DFT-r2SCAN predicts that Sc$_4$NiPd$_2$Zn (R$\bar{3}$m, rhombohedral) has a crystal density of 6.133 g cm⁻³, an average nearest-neighbor distance of 2.779 angstrom, an a of 4.629 angstrom, a unit-cell parameter c of 22.62 angstrom and a mean Ni-site bond distance (CN = 8) of 2.787 angstrom.
PET-MAD-S 1.6 (machine-learned potential) predicts that Sr$_4$AuZn$_3$ (Pmm2, orthorhombic) ((001) biaxial strain, ε = -2%) has a mean atomic volume of 31 A^3/atom.
Tersoff (force field) gives ordered Ge$_{0.875}$Si$_{0.125}$ (Cm, monoclinic) a mean atomic volume of 22 A^3/atom.
DFT-HSE06 gives Pt2Si3 (P63/mmc) (+3% biaxial strain in the (10-10) plane) a computed band-gap energy of 0.0 eV.
Measurements on CO2 (solid, Pa-3) find a refractive index of 1.41 (at 589 nm). HSE06+BSE gives CO2 (Pbcn) a binding energy E$_b$ of the lowest-energy direct exciton of 4.556 eV and a BSE refractive index at 589 nm of 1.492.
DFT-r2SCAN predicts that VMn$_2$Si (P4/mmm, tetragonal) ((001) biaxial strain, ε = +3%) (remark: doubtful) has a net spin moment of 0.8 Bohr magnetons per atom.
SevenNet-0+D3(BJ) (machine-learned potential) predicts that Ba$_4$Mg$_4$AsP$_3$O$_2$ (Amm2, orthorhombic) ((010) biaxial strain, ε = -4.5%) has a total energy per atom referenced to zero strain of 22.11 meV atom⁻¹ and a half-trace of the in-plane stress tensor (compression negative) of -3.998 GPa.
DFT-PBEsol gives Ir2AgCu3Al2 (R3m) (+1% biaxial strain in the (0001) plane) a mean atomic volume of 13 A^3/atom.
HSE06+BSE gives HfGeO4 (I41/a) a binding energy E$_b$ of the lowest-energy direct exciton of 0.446 eV, a photon energy of the first optically allowed exciton resonance of 5.930 eV and a BSE refractive index at 589 nm of 2.106.
DFT (LDA) predicts that Cd$_3$Be$_2$Se$_4$Te (Imm2, orthorhombic) has a mean atomic volume of 23 A^3/atom.
mBEEF predicts that BaCrS2 (P4/nmm) (spins up-up-down-down) has a net spin moment of 0.0 Bohr magnetons per atom.
HSE06+D3 predicts that CH$_4$N$_2$Se (P2$_1$2$_1$2, orthorhombic) (external pressure of 2 GPa) has an effective mass of electrons of 1.10 m_0.
DFT (LDA) gives GaBiS$_2$ (C2/c, monoclinic) a DOS near E$_F$ (about ±0.4 eV) of 0.113 states/eV per atom.
HSE06+D3 predicts that Hf2PdS6 (P-1) has a computed minimum vertical band gap of 1.706 eV.
DFT-PBEsol gives Zr$_4$C$_2$SbS (P$\bar{6}$m2, hexagonal) a bulk modulus B of 162 GPa.
DFT-r2SCAN gives CsPbBr$_3$ (cesium lead bromide) (I4/mcm, tetragonal) (remark: doubtful: it includes the strain energy of another functional's geometry) a formation energy per atom of -1.6 eV atom⁻¹.
MACE-MPA-0 (machine-learned potential) predicts that Co3Pt2Cu (C2/m) (-2.25% biaxial strain in the (001) plane) has a mean atomic volume of 13 A^3/atom.
DFT-r2SCAN predicts that Sc$_4$AsS$_4$ (I4/m, tetragonal) has a DOS near E$_F$ (about ±0.2 eV) of 0.288 states/eV per atom.
rev-vdW-DF2 predicts that Na$_2$Bi$_2$O$_2$SSe (P4mm, tetragonal) has a direction-averaged hole mass m$_h$ (harmonic mean) of 0.752 m_0.
DFT-r2SCAN predicts that a 2D sheet of As$_2$Se$_3$ (arsenic selenide) (strained +2.4% along both in-plane axes) has an ionization potential (IP) of 5.4 eV.
DFT-PBEsol predicts that Cu$_2$ZnSiO$_2$Se$_2$ (Fmm2, orthorhombic) (external pressure of 8 GPa) has a DOS near E$_F$ (about ±0.2 eV) of 0.152 states/eV per atom.
MACE-MPA-0 (machine-learned potential) predicts that Li$_2$HgSiSSe$_3$ (Cm, monoclinic) has a mean atomic volume of 24 A^3/atom.
DFT-PBEsol gives Cs$_2$Au$_2$HfSe$_4$ (C222, orthorhombic) a bulk modulus B of 29 GPa.
DFT-HSE06 predicts that Mo$_7$Ni (Im$\bar{3}$m, cubic) has a computed band-gap energy of 0.0 eV.